{"formula": "clean (100) surface of silicon with buckled dimers in a p(2×2) arrangement", "case": "one impact of a neutral 75 eV Ar atom, polar angle 0°, aim offset 0.1 Å from the middle of the largest open gap between the top atoms, incoming line 2.00 Å from Si (1.4 Å below top) and 0.10 Å from Si (2.7 Å below top), 0 K substrate, at the moment the projectile feels the largest force", "xc": "r²SCAN+rVV10 on r²SCAN geometries", "remark": "not checked against measurements; one trajectory, not a mean", "potential energy referenced to the undisturbed surface and a distant projectile [eV]": 33.96}
{"formula": "hydroxylated monoclinic HfO2(-111), with 2.3 terminal OH and 2.3 bridging OH per nm², after 4.6 exchanges per nm² of OH for Cl", "case": "one impact of a neutral 25 eV Ar atom, incident along the normal, on a line that passes 0.71 Å from Cl 1.5 Å above the top and 0.86 Å from Hf 0.8 Å below the top, slab at 0 K, at the moment of the greatest force on the projectile", "xc": "DFT (r2SCAN)", "remark": "not checked against measurements; one trajectory, not a mean", "potential energy referenced to the undisturbed surface and a distant projectile [eV]": 10.21}